DFT results

formula, space group, system, functional, remark, result
SnGeO4, Pmmm, "(001) surface, 9.8 Å film", SCAN, -, calculated smallest direct gap 1.477 eV
VNbO₄(110) surface, "C2/m, monoclinic", 11.0 Å film, N12, -, net magnetization 0.33 μB per atom
Sn₃GeSi₂, "Cm, monoclinic", "neutral tin-on-germanium antisite (SnGe), 36-atom cell, from the pure elements", HSE06, doubtful: it includes the strain energy of another functional's geometry, defect formation energy 0.04 eV
MgHf₂Pd₉, "P4/mmm, tetragonal", "neutral missing palladium atom (VPd) (site 3 of 4), 24-atom cell", HSE06, -, electronic density of states near the Fermi level (within about 0.4 eV) 0.243 states/eV per atom
AuCuGa₂O₄, "P6̄m2, hexagonal", -, HSE06, -, cell volume per atom 11.5 A^3/atom
Cu₂CdGeTe₄, "I4̄2m, tetragonal", "indium incorporated on the copper sublattice (InCu), 1 in 8", r2SCAN, -, lattice parameter a 6.281 Å; c-axis length 12.12 Å; avg. dopant–NN distance (4 neighbors) 2.823 Å; volume change per atom 4.127 %
Nb₄CoRh₃, "Fmm2, orthorhombic", -, PBEsol, -, electronic density of states near the Fermi level (within about 0.4 eV) 1.034 states/eV per atom; highest Γ-point phonon frequency of the simulation cell 243.8 1/cm
KIrTeSe, C2/m, -, MACE-MPA-0 (machine-learned potential), -, formation energy -0.54 eV/atom
ZrTa₂N, "P4/nmm, tetragonal", "oxygen incorporated on the nitrogen sublattice (ON), 1 in 8", r2SCAN, -, lattice parameter a 3.321 Å; c-axis length 11.16 Å; avg. dopant–NN distance (6 neighbors) 2.333 Å; volume change per atom -0.117 %
Mg₂AgGaSe₂S₂, "Fmm2, orthorhombic", -, HSE06, -, formation energy -1.04 eV/atom
NaTl3Br4, Cmmm, -, HSE06, -, calculated largest energy gap near the Fermi level 2.743 eV; calculated energy gap between occupied and unoccupied states 2.743 eV
Mo₂CoNi(100) surface, "I4/mmm, tetragonal", 5.5 Å film, r2SCAN, -, WF 4.30 eV
Y₄GaTeSe₂, "P2/m, monoclinic", "neutral missing tellurium atom (VTe), 32-atom cell, from the pure elements", LDA, doubtful: it includes the strain energy of another functional's geometry, defect formation energy 4.07 eV
GaAl4AsSb4, R3m, "(11-20) surface, 8.6 Å film", HISS, -, calculated smallest direct gap 2.004 eV
Ga₆AlAs₇, "R3, rhombohedral", "neutral missing arsenic atom (VAs) (site 3 of 3), 42-atom cell", r2SCAN, -, average displacement of first-nearest-neighbor atoms away from the defect site -0.216 Å; largest atomic shift in the host crystal 0.575 Å
V3Ru4Zn, R-3m, -, HISS, -, electronic density of states near the Fermi level (within about 0.2 eV) 0.403 states/eV per atom
Sn3Si2, Imma, "neutral Sn-on-Si antisite (site 1 of 2), 30-atom cell", HSE06, -, electronic density of states near the Fermi level (within about 0.4 eV) 0.038 states/eV per atom
WMo3P6As2, Cm, "O substituting for P (site 2 of 6), 1 in 18", r2SCAN, -, lattice parameter a 11.25 Å; lattice constant b 3.184 Å; c-axis length 10.13 Å; avg. dopant–NN distance (5 neighbors) 2.341 Å; volume change per atom -1.234 %
Pd₅AgP, "P4/mmm, tetragonal", "cadmium incorporated on the silver sublattice (CdAg), 1 in 4", HSE06, -, ΔE_sub -1.32 eV
HfMoSi(101̄0) surface, "P6̄2m, hexagonal", 6.1 Å film, HSE06, -, WF 4.03 eV
Ba₂ZnSi₂SO₆, "P1, triclinic", close pair, r2SCAN+SOC, -, pairwise interaction energy ΔE_int (positive = repulsive) 0.834 eV
Ga5AlN6, Pmm2, "Hg substituting for Ga (site 1 of 3), 1 in 20", r2SCAN, "doubtful: the moment doesn't fit the electron count, so bands are partly filled on this k-mesh", total magnetic moment per cell 0.778 μ_B; maximum local spin moment 0.170 μ_B
InGaAl₃Sb₅(010) surface, "Cm, monoclinic", 4.4 Å film, HSE06, -, calculated smallest direct gap 1.934 eV
In₂HfSe₃, "P2₁/m, monoclinic", "2D slab, 2 layers", HSE06, -, CBM depth below vacuum 3.41 eV